DFT results

| formula | symmetry | case | theory | V/N [A^3/atom] |
|---|---|---|---|---|
| Ti3GaC | Pm-3m | +3% biaxial strain in the (001) plane | r²SCAN | 14.9 |
| CrSb₂Zr₆ | P-62m | uniaxial strain ∥ [1-100]: -1% | r²SCAN | 21.5 |
| Co₅Ni₄Pt | P3m1 | - | r²SCAN | 11.3 |
| H₂Na₂Te | C2/c | - | r²SCAN | 20.0 |